Simulation summary

DFT-PBEsol predicts that BPS2O2 (C2) has a CBM effective mass of 0.60 m_0.
DFT-PBEsol predicts that Si2GeO6 (C2) has a CBM effective mass of 0.52 m_0.